First-principles data

- cubic V2MoIr (space group Fm-3m), Pt_{Ir} defect, sublattice concentration 1/8: WC density of states within about 0.4 eV of the Fermi energy 1.196 states/eV per atom
- tetragonal MoPtPdNi (space group P4mm), Pt_{Ni}⁰ defect, supercell of 32 atoms: DFT (PBEsol) density of states within about 0.4 eV of the Fermi energy 0.889 states/eV per atom
- tetragonal La2Nb25C27 (space group I4/mmm), middle impurity pair: r2SCAN+D3(BJ)-ATM+SOC density of states within about 0.4 eV of the Fermi energy 0.367 states/eV per atom
- Ta10Ge5Si (space group I422), Ga substituting for Ge (9-fold site), 5% Ga: WC density of states within about 0.4 eV of the Fermi energy 0.379 states/eV per atom
- Mo2Ga2C (space group P63/mmc), Sn substituting for Ga, 1 in 16: r2SCAN meta-GGA density of states within about 0.4 eV of the Fermi energy 0.396 states/eV per atom
- monoclinic Ru5Rh (space group C2/m), V_{Rh}⁰ defect, supercell of 36 atoms: r2SCAN meta-GGA density of states within about 0.4 eV of the Fermi energy 0.896 states/eV per atom
- Ta3W2Mo3 (space group R-3m), Sc substituting for Ta, 1 in 12: HSE06 hybrid DFT density of states within about 0.4 eV of the Fermi energy 0.552 states/eV per atom
- MgAu2Ga (space group P63/mmc), Al substituting for Ga, 1 in 8: vdW-DF2 density of states within about 0.4 eV of the Fermi energy 0.224 states/eV per atom
- monoclinic Au5In (space group P2/m), In_{Au}⁰ defect (site 2 of 3), supercell of 36 atoms: r2SCAN+D4 density of states within about 0.4 eV of the Fermi energy 0.278 states/eV per atom
- Mg3Pt4Zn (space group C2/m), Hg substituting for Zn, 1 in 4: r2SCAN meta-GGA density of states within about 0.4 eV of the Fermi energy 0.240 states/eV per atom
- orthorhombic Ag12In3Sn (space group Fmmm), Ag_{In}⁰ defect (site 1 of 2), supercell of 32 atoms: BEEF-vdW density of states within about 0.4 eV of the Fermi energy 0.316 states/eV per atom
- trigonal Sr3FeCu2O9 (space group P-3), V_{Sr}⁰ defect (site 2 of 2), supercell of 45 atoms: r2SCAN+rVV10 density of states within about 0.4 eV of the Fermi energy 0.488 states/eV per atom, spin polarization ratio near the Fermi energy -53.10 %, total spin magnetic moment of the cell 14.28 μB, maximum atom-resolved spin moment 2.397 μB